Q: What does DFT-PBEsol give for TiCo6Si6 (P6/mmm)?
A: The lowest optical phonon at the zone centre (negative if imaginary) is -107.2 cm⁻¹.

Task: estimate the DFT-PBEsol result for Nb6Mo5Al (Immm).
Answer: lowest optical phonon at the zone centre (negative if imaginary) 135.2 cm⁻¹

Task: estimate the DFT-PBEsol result for orthorhombic PtNi₄CuAl₄ (Amm2, orthorhombic).
Answer: lowest optical phonon at the zone centre (negative if imaginary) 86.92 cm⁻¹

Q: What does DFT-PBEsol give for tetragonal ZrPt₇Si₂ (I4/mmm, tetragonal)?
A: The lowest optical phonon at the zone centre (negative if imaginary) is 67.00 cm⁻¹.